- ZrCuKS₃ (space group Cmcm): r²SCAN+rVV10 formation energy from the elements -1.5 eV per atom
- Sr16TiSn15O48 (space group I4/m): HSE06 cell volume per atom 13 Å3/atom
- TiPbO₄(221) surface (space group P2/c): r²SCAN surface formation energy 0.9 J m-2
- half-Heusler IrNbGe: r²SCAN formation energy from the elements -0.7 eV per atom
- Bi₅In₄Ba₅ (space group P4nc): r²SCAN+rVV10 cell volume per atom 36 Å3/atom
- BiY₃O₆ (space group R-3), palladium atom occupying an yttrium lattice site: the study of a defect (r²SCAN, against HSE06's band edges) ΔE_f of the defect at midgap under optimal growth conditions for its formation -0.88 eV
- AlCoSc (space group Amm2): r²SCAN RMS Fermi velocity v_F,rms 1.72 10⁵ m/s, plasma frequency ω_p along a 1.23 eV, unscreened plasma frequency along b 1.88 eV, plasma energy along the c direction 1.87 eV
- NiMoP(10-10) surface (space group P-62m), spin-paired calculation: r²SCAN surface formation energy 2.2 J m-2
- Bi₄Ti₄Hf (space group I4/m): r²SCAN compression modulus 54 GPa
- NaSb(101) surface (space group P2₁/c): r²SCAN+rVV10 surface formation energy 0.3 J m-2
- tetragonal BiLaOS₂: r²SCAN+rVV10 magnetization M 0.0 Bohr magnetons per atom
- Sc3SbTe2 (space group Immm), interstitial P: r²SCAN+rVV10 binding energy of a single interstitial P atom -1.29 eV, partial atomic volume of a single added P atom 31.4 Å³, Δμ_tot of the cell upon incorporation of a single P atom 0.00 Bohr magnetons
- Mg2NiGe2 (space group C2/m): r²SCAN magnetization M 0.0 Bohr magnetons per atom
- PbHg2I6 (space group C2/c): r²SCAN+rVV10 G 6 GPa, modulus of elasticity 16 GPa
- ZrNb2C3 (space group Immm): r²SCAN G 202 GPa, modulus of elasticity 489 GPa
- V₂Mn₃Si₃O₁₂ garnet: r²SCAN+U formation energy from the elements -2.7 eV per atom
- double perovskite LiBa2ReO6 (space group Fm-3m): r²SCAN+rVV10 calculated band-gap energy 2.3 eV
- Li2CaGeSe4 (space group I-42m): r²SCAN cell volume per atom 23 Å3/atom
- VSrTlO₄ (space group P2₁2₁2₁): r²SCAN formation energy from the elements -2.6 eV per atom
- GaCo₄Fe₇(001) surface (space group P-1): r²SCAN surface formation energy 2.3 J m-2
- ordered CdGeAs₁.₅P₀.₅(11-1) surface (space group C2): r²SCAN surface formation energy 0.6 J m-2
- BeCd₂₄Mg₇Te₃₂ (space group Fmm2): HSEsol calculated band-gap energy 1.9 eV
- BaSi4O9 (space group P321): an optimally tuned hybrid (PBE-based, with a spin-orbit correction) calculated difference between the minimum direct gap and the fundamental gap with the optimally tuned hybrid functional 0.00 eV
- HfSi₂O₆ (space group P4₂/mnm): r²SCAN magnetization M 0.0 Bohr magnetons per atom